{"formula": "SnS₂/CuInP₂Se₆ heterostructure (monolayer on polar monolayer)", "case": "√3×√3 on 1×1 cells, rotated by 30°, the polar layer strained to fit", "xc": "r2SCAN+rVV10", "remark": "not checked against measurements", "biaxial strain in the CuInP₂Se₆ layer [%]": -1.32, "magnitude of the electrostatic potential step across a lone CuInP2Se6 layer on this lattice [V]": 0.375, "biaxial strain in the SnS₂ layer [%]": 0.00}